Computed values

Calculations on bis(ethylcyclopentadienyl)ruthenium adsorbed on a full inhibitor layer of diethyl sulfide (bound by Et2S → C2H5S* + C2H5*; 2.5 per nm²), less one molecule per cell, on pristine Ru(0001) (1.57 nm² cell) with optB88-vdW//r2SCAN+rVV10 (remark: not checked against measurements; the inhibitors move aside, over an unknown barrier) yield a molecular adsorption energy (negative if bound) of -0.87 eV.
With rev-vdW-DF2, we obtain for a W adatom on bare AlN(10-10) (remark: the same calculation in r2SCAN+rVV10 missed its lab check on barriers; assumes that the spin changes freely along the path) a hopping diffusion barrier in the easiest direction of 0.542 eV.
With LAK on r2SCAN geometries, we obtain for an O atom (bonded to 1 In, 1 Ga and 1 Zn; 3.70 Å from the defect) at interstitial H (charge -1; as a hydroxyl; nearest metals Ga at 2.5 Å, Ga at 2.6 Å, Ga at 2.6 Å, In at 2.7 Å and Ga at 3.4 Å) in amorphous indium gallium zinc oxide with an atomic ratio of In:Ga:Zn = 1:2:1 (remark: such values missed their lab check; a learned potential made the glass; metals trap two of the electrons, and in HSE06 such forms are almost never as stable as charge +1; includes a lasting rearrangement of the glass) a quadrupole coupling C_Q of ¹⁷O of 6.06 MHz.
With r2SCAN on HSE06 geometries, we obtain for $\mathrm{V_{O}}$-$\mathrm{Sn_{Si}}$ in α-quartz silica in P3$_{2}$21 (charge -1, spin 1/2, about C1 symmetry, nucleus: O with 2 Si at 1.61 to 1.62 Å, 3.35 Å from the atom with the most spin) (remark: in a test radical the isotropic part was over 25% off the all-electron value) an isotropic ¹⁷O hyperfine coupling a of -17.6 MHz and an axial ¹⁷O hyperfine coupling b (A∥ = a + 2b) of -1.58 MHz.
With binary-encounter-Bethe (BEB) theory on Hartree-Fock orbitals with an ωB97M-V threshold, we obtain for gaseous CH3CHFCH3 (name: 2-fluoropropane) (remark: its ionization threshold is unsure) a peak total electron-impact ionization cross section of 8.51 Å².
Calculations on an N vacancy near the interface of Si4O5N2 on Si(001) (4.1 Å into the amorphous Si4O5N2 from interface 1, at a site bonded to 3 Si) with HSE06 (remark: one site in one model; the defect moves or rebonds away from this site) yield a net spin moment (charge state -1) of 0.00 μB and a shortest distance across the vacancy, Si-Si (charge state -1) of 2.86 Å.
With PBE0-D4//rev-vdW-DF2, we obtain for gaseous In2(C7H10F6NO2)2(Me)4 in the saturated vapor over solid In2(C7H10F6NO2)2(Me)4 (C7H10F6NO2 has SMILES COCCNCC([O-])(C(F)(F)F)C(F)(F)F) (molecular crystal, space group P21/c, 2 formula units per primitive cell) (remark: the same calculation in rev-vdW-DF2 missed its lab check on differences between like compounds; melting and decomposition are ignored; this method overstates metal-organics' vapor pressures, on average over tenfold) a mole fraction (at the temperature where the vapor pressure is 1 Torr) of 0.077.
Calculations on diffusion of the Al self-interstitial in bulk CsCl-type IrAl with RPBE (remark: not checked against measurements) yield a migration barrier of 0.50 eV.
Calculations on the cleavage of the Si–Si bond in the Si cluster model SiH$_{2}$(OH)-Si(OH)$_{3}$ by aqueous OH⁻ (3 further explicit waters, etchant at 1 mol/L, associative path) with LC-ωPBE-D3(BJ)/SMD//B3LYP-D4 (remark: this method missed its lab check; the change with temperature is unreliable) yield a log10 of the Eyring rate per bond in s⁻¹ (80 °C, 1 mol/L of etchant) of 3.2.
With r2SCAN-D4//ωB97X-D3(BJ), we obtain for the gas-phase bond fission of Zr(O)H yielding ZrO + H (remark: not checked against measurements; a ground state's spin is unsure) a bond dissociation energy at 0 K of 2.81 eV.
With scalar-relativistic ωB97M-V, we obtain for an isolated system of one neutral argon atom and one neutral hafnium atom (lowest electronic state found, spin-unrestricted) (remark: unlike r2SCAN's) a net number of unpaired spins (0.4 Å apart) of 0.00, a net number of unpaired spins (1 Å apart) of 0.00, a net number of unpaired spins (1.1 Å apart) of 2, a net number of unpaired spins (1.2 Å apart) of 2, a net number of unpaired spins (1.3 Å apart) of 2 and a net number of unpaired spins (1.4 Å apart) of 2.
Calculations on trimethylaluminium adsorbed on amorphous Si$_{3}$N$_{4}$ with 4.3×10¹⁴ cm⁻² NH$_{2}$ and 4.3×10¹⁴ cm⁻² NH (1.16 nm² cell) with rev-vdW-DF2//r2SCAN+rVV10 (remark: not checked against measurements; one patch of a glass that a learned potential made; the slab has a lower form) yield a molecular adsorption energy (negative if bound) of -1.47 eV.
Calculations on a T-phase (P42/nmc) HfO$_{2}$ (110) film with 6 layers of metal ions and vacuum on both sides (indexed on a 3.6 × 3.6 × 5.2 Å cell, with 1 × (3 O replaced by 2 N) on each face per 26 Å² cell) with r2SCAN+rVV10 (remark: not checked against measurements; it may have no barrier to the lower form; only metastable) yield a mean bond length in cation layer 1 (counted from the surface, mean of both faces) of 2.077 Å, a mean bond length in cation layer 2 (counted from the surface, mean of both faces) of 2.145 Å and a mean bond length in cation layer 3 (counted from the surface, mean of both faces) of 2.130 Å.
With RPBE on r2SCAN geometries, we obtain for W-site La in amorphous W$_{2}$N (mean over sites) (remark: not checked against measurements; a learned potential made the glass) a substitution energy (against bulk La and bulk W) of 1.87 eV.
With a collision-limit estimate on CCSD(T)//PBE0-D3(BJ), we obtain for the gas-phase reaction TaMe5 → TaMe4 + Me (remark: not checked against measurements) a log10 of an upper bound on the high-pressure rate constant in s⁻¹ (200 °C) of -6.7, a log10 of an upper bound on the high-pressure rate constant in s⁻¹ (300 °C) of -2.2 and a log10 of an upper bound on the high-pressure rate constant in s⁻¹ (400 °C) of 1.0.
Calculations on gaseous Si(NHSiMe3) (name: (trimethylsilylamido)silicon) with ωB97M-V//ωB97X-D3(BJ) yield a change in the cation's energy on relaxing from the neutral's geometry of -0.37 eV.